Computed values

At the HSE06 level, BNdO₃ in No. 2 (remark: 4f levels left out) shows a theoretical least direct gap of 6.97 eV.